Within r2SCAN+D3(BJ), SnGeS2Se2 (C2/m) is found to have a lattice parameter along the a axis of 13.58 Å, a b of 3.627 Å, a c-axis lattice parameter of 6.274 Å, a D<sub>calc</sub> of 4.912 g cm⁻³, an average nearest-neighbor distance ⟨d<sub>NN</sub>⟩ of 2.513 Å and a lattice angle β of the conventional cell of 115.2 deg.